{"compound": "InGa2S3", "space_group": "Pnnm", "system": "temperature: 300", "method": "r2SCAN+rVV10", "r2SCAN-BTE phonon thermal conductivity at 300 K, maximised over all directions [W/m·K]": 14.51, "direction-averaged phonon thermal conductivity of the isotopically pure crystal at 300 K from the Boltzmann transport equation with r2SCAN [W/m·K]": 7.08, "τ_4ph⁻¹/τ_tot⁻¹ for heat-carrying modes (r2SCAN-BTE, T = 300 K) [%]": 6.0, "phonon mean free path at 50% cumulative lattice thermal conductivity at 300 K (BTE, r2SCAN) [nm]": 65.7, "κL along a at 300 K (BTE, r2SCAN) [W/m·K]": 2.65, "lattice thermal conductivity along the b axis at 300 K (BTE, r2SCAN) [W/m·K]": 3.78}
{"compound": "V₂TiSi", "space_group": "Ama2", "method": "r²SCAN", "average volume per atom [Å³/atom]": 13.8}